Compound	Symmetry	System	Method	Theoretical band gap [eV]
ordered In0.75Ga0.25Te0.25Se0.25S0.5	P3m1	1:1 superlattice	r2SCAN+D3(BJ)	1.0